Compound  Space group  Case  Method  Remark  Result
NiRbO2  Cmcm, #63  -  PBEsol  -  net magnetic moment 0.00 μB per atom
Cd5Mg3SbN  P3m1, #156  -  r2SCAN  -  density 6.70 g/cm³; energy above competing phases 50 meV/atom; cohesive energy 2.11 eV/atom; states at Fermi level 0.15 per eV per atom
NaLi5P2  P4/mmm  -  r2SCAN+rVV10  -  net magnetic moment 0.00 μB per atom
ZnBa3Sb2O9  P-3m1, #164  -  r2SCAN  -  bulk modulus 140 GPa
2H-NiBaO3  P63/mmc, #194  temperature: 300, mass of: Ba, mass: 40.0  Boltzmann equation in r2SCAN+U+rVV10, with Ba's mass set to 40  -  share of the lattice thermal conductivity that is tunnelling between modes at 300 K by the Boltzmann equation in r2SCAN+U, with one element's mass changed 3.02 %; share of the heat-carrying phonons' scattering that is by four-phonon collisions at 300 K by the Boltzmann equation in r2SCAN+U, with one element's mass changed 16.6 %; free path beyond which half of the heat is carried at 300 K by the Boltzmann equation in r2SCAN+U, with one element's mass changed 17.2 nm; lattice thermal conductivity along a at 300 K by the Boltzmann equation in r2SCAN+U, with one element's mass changed 4.12 W/(m K); lattice thermal conductivity along b at 300 K by the Boltzmann equation in r2SCAN+U, with one element's mass changed 4.12 W/(m K); lattice thermal conductivity along c at 300 K by the Boltzmann equation in r2SCAN+U, with one element's mass changed 32.37 W/(m K)
Sn3Ti2O10  Pca21, #29  -  HSE06, on the structure from r2SCAN, of the electrons alone, at long wavelengths  -  birefringence in HSE06 0.010; refractive index in HSE06 2.126
Cu2CdZnTe4  Pmn21  -  r2SCAN  -  density 6.03 g/cm³; energy above competing phases 72 meV/atom; cohesive energy 2.68 eV/atom; states at Fermi level 0.61 per eV per atom
Al4GaN5  R3m, #160  temperature: 300, grain: 20  Boltzmann equation in r2SCAN  -  mean lattice thermal conductivity at 300 K by the Boltzmann equation in r2SCAN 138.59 W/(m K); lattice thermal conductivity in its worst direction at 300 K by the Boltzmann equation in r2SCAN 68.35 W/(m K); ratio of the best direction's lattice thermal conductivity to the worst's at 300 K by the Boltzmann equation in r2SCAN 2.54; mean width of the phonons, as a share of their frequency, at 300 K by the Boltzmann equation in r2SCAN 0.20 %; share of the lattice thermal conductivity that is tunnelling between modes at 300 K by the Boltzmann equation in r2SCAN 0.00 %; mean lattice thermal conductivity in r2SCAN at 300 K in grains of 20 nm 22.0 W/(m K)
Sn2Au2MgLi  P-4m2, #115  -  PBEsol  -  formation energy -0.44 eV per atom
K4Hf2O2F10  C2/m, #12  -  r2SCAN0  -  net magnetic moment 0.00 μB per atom
CdHg2Ag2Te4  I-42m, #121  -  r2SCAN+rVV10  -  net magnetic moment 0.00 μB per atom
In6MgAs4Se4  F-43m, #216  (110) surface plane  r2SCAN+rVV10  may be polar  surface energy 0.67 J/m²
VHg3O4  P-3, #147  -  r2SCAN+U  -  net magnetic moment 0.00 μB per atom
Ni2Al2O7  C2/m  (100) surface, no spin  r2SCAN  -  ionization potential 8.26 eV
Nb2CuBSe2  P3m1, #156  -  r2SCAN  -  net magnetic moment 0.00 μB per atom
Fe6TaGe6  P6/mmm, #191  -  r2SCAN  -  bulk modulus 148 GPa